Computed values

| Crystal | System | Theory | Remark | Result |
|---|---|---|---|---|
| a-InGaZnO₄ at a low density of 5.24 g/cm³ | 12 O atoms (those within 4 Å of the defect) at an O vacancy (charge +2; the missing O was bonded to 1 In, 1 Ga and 1 Zn; nearest metals Zn at 2.2 Å, Ga at 3.0 Å, Zn at 3.4 Å, In at 3.4 Å and Zn at 3.4 Å) | r2SCAN | not checked against measurements; a learned potential made the glass; the structure isn't a minimum in HSE06; includes a lasting rearrangement of the glass; without the cell's charged background, about 0.2 eV higher per unit of positive charge | initial-state ⟨EB(defect) − EB(no defect)⟩ for the O 1s level of the same atoms -0.02 eV |
| alpha-quartz SiO₂ | C_O, charge 0, spin 1, about C1 symmetry | DD-PBE0 on HSE06 geometries | - | integrated spin density summed over all C sites 1.73 electrons; integrated spin density summed over all O sites 0.19 electrons; integrated spin density summed over all Si sites 0.09 electrons |